First-principles data

Crystal & Symmetry & System & Theory & Remark & Result \\
\hline
Ti$_{6}$P$_{3}$Se$_{4}$S$_{2}$ & #12 & - & r2SCAN+D3(BJ) & - & density of states within about 0.4 eV of the Fermi energy 0.380 states/eV per atom \\
Sn$_{7}$C$_{6}$Si & #160 & - & r²SCAN & - & density of states within about 0.4 eV of the Fermi energy 0.226 states/eV per atom \\
Ta$_{5}$S$_{8}$ & #12 & - & mBEEF & - & density of states within about 0.4 eV of the Fermi energy 0.336 states/eV per atom \\
Sn$_{3}$Si$_{5}$C$_{8}$ & #156 & - & LDA & - & density of states within about 0.4 eV of the Fermi energy 0.186 states/eV per atom \\
AgTiSnS$_{4}$ & #74 & -2% [001] uniaxial strain & GGA-PBEsol & - & density of states within about 0.4 eV of the Fermi energy 0.327 states/eV per atom; strain energy per atom 1.439 meV atom⁻¹; σ$_{uniaxial}$ (tensile > 0) -1.058 GPa \\
Cu$_{4}$Ag$_{2}$PdIn$_{3}$Sn$_{2}$ & #6 & +3% uniaxial deformation along [001], cell otherwise fixed & r²SCAN & - & density of states within about 0.4 eV of the Fermi energy 0.345 states/eV per atom; σ$_{uniaxial}$ (tensile > 0) 2.893 GPa \\
InAl$_{5}$P$_{3}$Sb$_{3}$ & #156 & - & LDA & - & density of states within about 0.4 eV of the Fermi energy 0.075 states/eV per atom \\
Co2AlSi & Fm-3m & spins alternating (001) planes & rVV10 & - & density of states within about 0.4 eV of the Fermi energy 0.646 states/eV per atom; max. atomic spin moment m$_{s}$ 0.210 Bohr magnetons; relative energy (reference: run with ferromagnetic initial moments) 40.00 meV per Co atom \\
Hf3Ta2SbN6 & P3m1 & - & SOGGA & - & density of states within about 0.4 eV of the Fermi energy 0.193 states/eV per atom \\
Zr$_{3}$Ru$_{3}$Si$_{2}$Ge & #190 & - & r²SCAN & - & density of states within about 0.4 eV of the Fermi energy 0.454 states/eV per atom; energy per atom referenced to the P-62m-ordered phase with 50% unlike pairs -54.19 meV atom⁻¹ \\
Bi$_{2}$Sn$_{3}$P$_{6}$ & #160 & cell parameters taken from Bi$_{2}$Sn$_{3}$As$_{6}$ & rSCAN & - & density of states within about 0.4 eV of the Fermi energy 0.224 states/eV per atom \\
CoIn2 & Fddd & - & vdW-DF2 & - & density of states within about 0.4 eV of the Fermi energy 0.920 states/eV per atom \\
Pb$_{5}$Ge$_{4}$Si$_{7}$ & #6 & [010]–[001] shear strain: +1.8% & GGA-PBEsol & - & density of states within about 0.4 eV of the Fermi energy 0.234 states/eV per atom; strain energy per atom 0.400 meV atom⁻¹; τ$_{shear}$ 0.272 GPa \\
Fe5Co6Ga & Cmmm & - & r²SCAN & - & density of states within about 0.4 eV of the Fermi energy 0.274 states/eV per atom; spin polarisation of the electronic states near the Fermi level 9.18 %; max. atomic spin moment m$_{s}$ 3.091 Bohr magnetons \\
V2Sn2S3Se5 & P3m1 & spins alternating (10-10) planes & MGGAC & - & density of states within about 0.4 eV of the Fermi energy 0.406 states/eV per atom; max. atomic spin moment m$_{s}$ 1.441 Bohr magnetons \\
Ti$_{3}$NbN$_{2}$ & #74 & - & GGA-PBEsol & - & density of states within about 0.4 eV of the Fermi energy 0.517 states/eV per atom \\
Mg$_{8}$Ag$_{6}$AlIn & #139 & - & HSE & - & density of states within about 0.4 eV of the Fermi energy 0.263 states/eV per atom \\
B$_{2}$NAs & #156 & cell parameters taken from B$_{2}$NP & optB88-vdW & - & density of states within about 0.4 eV of the Fermi energy 0.297 states/eV per atom \\
TaNb$_{2}$WSe$_{8}$ & #187 & - & LAK & - & density of states within about 0.4 eV of the Fermi energy 0.530 states/eV per atom \\
Ag$_{3}$HfRh$_{8}$ & #156 & - & BEEF-vdW & - & density of states within about 0.4 eV of the Fermi energy 1.084 states/eV per atom \\
NbRu3O8 & C2/m & at 20 GPa & r²SCAN & - & density of states within about 0.4 eV of the Fermi energy 0.602 states/eV per atom \\
Ti8NiHg3 & P4/mmm & - & HISS & - & density of states within about 0.4 eV of the Fermi energy 0.588 states/eV per atom \\
Ru$_{2}$Rh$_{4}$Ni$_{5}$ & #2 & - & r²SCAN & - & density of states within about 0.4 eV of the Fermi energy 1.387 states/eV per atom \\
Ca$_{2}$NiO$_{4}$ & #139 & ↑↓↑↓ spin stacking of (110) planes & GGA-PBEsol & - & density of states within about 0.4 eV of the Fermi energy 0.992 states/eV per atom; max. atomic spin moment m$_{s}$ 0.000 Bohr magnetons; total energy relative to the FM-initialised calculation 24.15 meV per Ni atom \\
Cu$_{2}$GaMnSe$_{4}$ & #39 & - & SOGGA11 & not the ground state & density of states within about 0.4 eV of the Fermi energy 0.388 states/eV per atom; spin polarisation of the electronic states near the Fermi level 49.68 %; max. atomic spin moment m$_{s}$ 3.937 Bohr magnetons \\
Pb$_{2}$Si$_{6}$C$_{7}$Ge & #160 & cell parameters taken from Sn$_{2}$Si$_{6}$C$_{7}$Ge & GGA-PBEsol & - & density of states within about 0.4 eV of the Fermi energy 0.105 states/eV per atom \\
Mg$_{2}$HgSe$_{3}$ & #12 & - & GGA-PBEsol & - & density of states within about 0.4 eV of the Fermi energy 0.223 states/eV per atom \\
Ti3Te4 & P63/m & on the lattice of Sb3Te4 & r²SCAN & - & density of states within about 0.4 eV of the Fermi energy 1.163 states/eV per atom \\
AlInBi$_{4}$Se$_{8}$ & #10 & - & LAK & - & density of states within about 0.4 eV of the Fermi energy 0.350 states/eV per atom \\
Co$_{2}$Pt$_{2}$NiAl & #12 & magnetic moments in a 120° spiral & vdW-DF2 & - & density of states within about 0.4 eV of the Fermi energy 1.590 states/eV per atom; max. atomic spin moment m$_{s}$ 1.246 Bohr magnetons; energy relative to the state initialized with parallel spins 152.2 meV per Co atom \\
IrAl$_{2}$BiO$_{8}$ & #65 & - & LDA & - & density of states within about 0.4 eV of the Fermi energy 0.339 states/eV per atom; spin polarisation of the electronic states near the Fermi level 2.40 %; max. atomic spin moment m$_{s}$ 0.296 Bohr magnetons \\
YCrGa$_{5}$ & #123 & ferromagnetic configuration & rMS-RPBEl & - & density of states within about 0.4 eV of the Fermi energy 0.369 states/eV per atom; spin polarisation of the electronic states near the Fermi level -10.08 %; max. atomic spin moment m$_{s}$ 2.939 Bohr magnetons \\